Simulation summary

We ran harmonic transition-state theory on r2SCAN+rVV10//rev-vdW-DF2 on the reaction Al(Me-amd)Cl* → AlCl* + Me-amd* on Al-terminated θ-CuAl2(001) (Me-amd: N,N'-dimethylacetamidinate) (remark: the same calculation in rev-vdW-DF2 missed its lab check on barriers; the saddle has no imaginary mode on a rigid slab) and found that its log10 of the forward rate constant in s⁻¹ at 200 °C is 7.6, its log10 of the forward rate constant in s⁻¹ at 300 °C is 8.8, its log10 of the forward rate constant in s⁻¹ at 400 °C is 9.6 and its lg(k_rev/s⁻¹) at 300 °C, site-normalised, unit coverages is 11.6.

We ran HSE06 on Ga on Si's site in alpha-quartz SiO2 [P3221] (remark: a lower state may be missing; a further charge may be stable; not checked against measurements) and found that its highest stable charge q is 1 e and its lowest stable charge state q is -1 e.